1. Ru(0001), with a quarter layer of O in hcp hollows (2×2), N atom (in C6H18N3Si; bonded to 2 C and Si; one of 3 alike) of reacted SiH(NMe2)3 (split into C6H18N3Si (on O) and H (on Ru)), coverage 0.99 per nm²: RPBE ΔSCF on r2SCAN+rVV10 geometries (remark: not checked against measurements; other products may be lower; the hole is probably overscreened in this small cell) N 1s core-level shift relative to N bonded to 2 C and Si in gas-phase SiH(NMe2)3, with the work function of the adsorbate-free surface added 0.24 eV